Calculated properties

| formula | space group | system | functional | result | expt. |
|---|---|---|---|---|---|
| Cu2O | Pn-3m | +3% uniaxial strain along [111] | rigid-ion Morse (force field) | minimum optical phonon frequency ω_min at the Γ point (imaginary modes negative) -28.67 cm-1 | - |
| B₃InN₄ | Imm2 | - | PET-OMat-S+D3(BJ) (machine-learned potential) | minimum optical phonon frequency ω_min at the Γ point (imaginary modes negative) -306.9 cm-1 | - |
| STe₂Y₂ | R3̄m | at the lattice parameters of Bi₂Te₂S | PBE+D3(BJ) | minimum optical phonon frequency ω_min at the Γ point (imaginary modes negative) 47.94 cm-1 | - |
| AsPSnZn | I2₁2₁2₁ | - | MACE-MPA-0+D3(BJ) (machine-learned potential) | minimum optical phonon frequency ω_min at the Γ point (imaginary modes negative) 75.05 cm-1 | - |
| Co₂O₄PdPt | C2/m | - | PET-OMAD-S (machine-learned potential) | minimum optical phonon frequency ω_min at the Γ point (imaginary modes negative) 123.7 cm-1 | - |
| AgLaO₂ | R3̄m | at 10 GPa | r2SCAN | minimum optical phonon frequency ω_min at the Γ point (imaginary modes negative) 80.55 cm-1; ε∞ (isotropic average) 4.693; directionally averaged long-wavelength refractive index 2.166; optical anisotropy Δn (ne − no) -0.096 | - |
| W3ZrSi5 | Cm | - | SevenNet-l3i5 (machine-learned potential) | minimum optical phonon frequency ω_min at the Γ point (imaginary modes negative) 64.48 cm-1 | - |
| PbSiC2 | R3m | - | PET-OMat-S (machine-learned potential) | minimum optical phonon frequency ω_min at the Γ point (imaginary modes negative) 141.9 cm-1 | - |
| MgZn2O3 | Imm2 | +2% biaxial strain in the (001) plane | PBE | minimum optical phonon frequency ω_min at the Γ point (imaginary modes negative) 122.2 cm-1; ε∞ (isotropic average) 4.152; directionally averaged long-wavelength refractive index 2.038 | - |
| Ag₄O₇V₂ | P3̄m1 | - | PBE | minimum optical phonon frequency ω_min at the Γ point (imaginary modes negative) -147.1 cm-1 | - |
| O₄SiTi | Cmmm | ε_biax = -1% in the (001) plane | rigid-ion Morse (force field) | minimum optical phonon frequency ω_min at the Γ point (imaginary modes negative) -63.59 cm-1 | - |
| HfNbSi₃Ta | I4mm | - | SevenNet-l3i5 (machine-learned potential) | minimum optical phonon frequency ω_min at the Γ point (imaginary modes negative) 34.25 cm-1 | - |
| beta-CSi | - | +2.25% (110) biaxial strain, out-of-plane dimension fixed | PBE | minimum optical phonon frequency ω_min at the Γ point (imaginary modes negative) 723.9 cm-1; ε∞ (isotropic average) 7.102; directionally averaged long-wavelength refractive index 2.665 | unstrained CSi (zincblende, F-43m): electronic permittivity = 6.48, refractive index = 2.6 |
| MnP-type PtSi | - | ε_biax = +2% in the (001) plane | PET-OMAD-S (machine-learned potential) | minimum optical phonon frequency ω_min at the Γ point (imaginary modes negative) -33.61 cm-1 | - |
| ordered Sr₀.₅Ca₀.₅O | Pnma | - | PET-OMat-S (machine-learned potential) | minimum optical phonon frequency ω_min at the Γ point (imaginary modes negative) -37.37 cm-1 | - |
| InGaP2 | P3m1 | - | GFN1-xTB (tight binding) | minimum optical phonon frequency ω_min at the Γ point (imaginary modes negative) 54.51 cm-1 | - |
| Al₂AsIn₂Sb₃ | Pmm2 | ε_biax = -0.8% in the (100) plane | PET-OMAD-S (machine-learned potential) | minimum optical phonon frequency ω_min at the Γ point (imaginary modes negative) 40.90 cm-1 | - |
| omega-Ti | - | at 2 GPa | MEAM (force field) | minimum optical phonon frequency ω_min at the Γ point (imaginary modes negative) 72.15 cm-1 | - |
| MgNa₂Sn | P6₃/mmc | +3% (0001) biaxial strain, out-of-plane dimension fixed | PBEsol | minimum optical phonon frequency ω_min at the Γ point (imaginary modes negative) 45.93 cm-1 | - |
| BiRuAl2O6 | R3 | - | SevenNet-0 (machine-learned potential) | minimum optical phonon frequency ω_min at the Γ point (imaginary modes negative) 109.2 cm-1 | - |
| MoSe₂ | - | free-standing 2D crystal, uniaxial strain εyy = +0.5%, y in-plane and ⊥ shortest lattice vector | PBEsol | minimum optical phonon frequency ω_min at the Γ point (imaginary modes negative) 167.1 cm-1 | - |
| Hg₂IP | P3m1 | - | PBE+D3(BJ) | minimum optical phonon frequency ω_min at the Γ point (imaginary modes negative) 21.85 cm-1 | - |
| InGaN2 | P-4m2 | +3% uniaxial strain along [001] | PBEsol | minimum optical phonon frequency ω_min at the Γ point (imaginary modes negative) 141.1 cm-1 | - |
| hcp Ta | P6₃/mmc | - | PBEsol | minimum optical phonon frequency ω_min at the Γ point (imaginary modes negative) -66.35 cm-1 | - |
| CaO₈Ta₂Zr | C2 | - | MACE-MPA-0 (machine-learned potential) | minimum optical phonon frequency ω_min at the Γ point (imaginary modes negative) 96.12 cm-1 | - |
| Ba₂O₆SnZr | P4/mmm | - | PBE | minimum optical phonon frequency ω_min at the Γ point (imaginary modes negative) 86.91 cm-1 | - |
| K2NiF4-type Ca2SiO4 | I4/mmm | +2% biaxial strain in the (110) plane, other dimensions held | PBEsol | minimum optical phonon frequency ω_min at the Γ point (imaginary modes negative) 167.2 cm-1; ε∞ (isotropic average) 3.792; directionally averaged long-wavelength refractive index 1.947 | unstrained Ca2SiO4 (β (larnite), P21/c): refractive index = 1.715 (at 589 nm) |
| AlBNSb | P-6m2 | - | PET-MAD-S 1.6+D3(BJ) (machine-learned potential) | minimum optical phonon frequency ω_min at the Γ point (imaginary modes negative) -143.1 cm-1 | - |
| Cd3Zn3C2Te2 | Cmm2 | - | PET-OMAD-S (machine-learned potential) | minimum optical phonon frequency ω_min at the Γ point (imaginary modes negative) 12.82 cm-1 | - |
| O₄ScTa | Pnc2 | -0.8% [001] uniaxial strain | MACE-MPA-0 (machine-learned potential) | minimum optical phonon frequency ω_min at the Γ point (imaginary modes negative) 124.0 cm-1 | - |
| N₂SiZn | P6̄m2 | - | LDA | minimum optical phonon frequency ω_min at the Γ point (imaginary modes negative) -385.8 cm-1 | - |
| hexagonal GeSb₄Te₇ | - | - | LDA | minimum optical phonon frequency ω_min at the Γ point (imaginary modes negative) 21.25 cm-1 | - |